Simulation summary

## aqueous [Sc(C6H5O7)(H2O)4], distorted pentagonal bipyramidal, singlet, ligand bound by 1 alcohol O and 2 carboxyl O, protonated at carboxyl O; ligand, in any protonation state: citrate
B3LYP-D4/C-PCM with no outer waters results
d(Sc–O, ligand alcohol): 2.039 angstrom
shortest Sc–O bond distance to the ligand's carboxyl O: 2.082 angstrom
maximum Sc–O(carboxyl) bond distance: 2.153 angstrom
shortest Sc–OH2 bond length: 2.235 angstrom
length of the longest scandium–water bond: 2.266 angstrom